Simulation summary

[r²SCAN+rVV10] SiO2 (amorphous, surface OH: 4.1 nm⁻²), band of the Si-O stretch of O bonded to Hf and Si (mixed with the symmetric Hf-O stretch of O bonded to Hf and Si; the higher in wavenumber of 2 such; one mode per cell) at the reacting site after the step O-H* + O-HfBr3* → (O)2HfBr2* + HBr (earlier: HfBr4 binds at O-H and loses Br as HBr), 1.5 nm² supercell (remark: not checked against measurements; one small patch, and a learned potential made the glass; the product may have lower forms): infrared intensity I⊥ (per cell, field perpendicular to the surface plane) = 290 km/mol